Simulation summary

Hf2Sn [Cmmm] (under biaxial strain of +2% in the (100) plane, other dimensions fixed) was studied in r²SCAN (remark: without LO-TO splitting), where its highest Γ-point phonon frequency equals 165 1/cm.